First-principles data

Sb₈S₃ (R-3m) by HSE06 hybrid DFT -> calculated band gap 0.00 eV
CaNiIn₂ (Cmcm) by DFT (PBEsol) -> calculated band gap 0.00 eV
Pb₃Tb₁₄Se₂₄ (C2) by HSE06 hybrid DFT (remark: 4f levels left out) -> calculated band gap 2.48 eV
SbO(PO4) (C2/c) by QSGW -> calculated band gap 7.39 eV
Ga32O47S (C2), start: r²SCAN by GW (G0W0@r2SCAN) -> calculated band gap 4.14 eV
Sr₃B₂S₆ (C2/c) by HSE06 hybrid DFT -> calculated band gap 3.30 eV
Cu₂ZnSiTe₄ (I-4) by DD-RSH-CAM with spin-orbit coupling -> calculated band gap 1.21 eV [measured: Cu2ZnSiTe4 (stannite, I-42m): band gap 1.47 eV (300 K, direct)]
HgGa₂SnAs₄ (I-42m) by HSE06+D3 -> calculated band gap 0.41 eV
ZrPdSb (Pnma) by HSE06 hybrid DFT -> calculated band gap 0.00 eV
La8Sc7SbO24 (P-1) by HSE06 hybrid DFT -> calculated band gap 3.16 eV
NiIn₂₄Si₁₁S₃₆ (P1) by HSE06 hybrid DFT -> calculated band gap 1.00 eV
Mn₃Pd₇ (C2/m) by r2SCAN meta-GGA -> calculated band gap 0.00 eV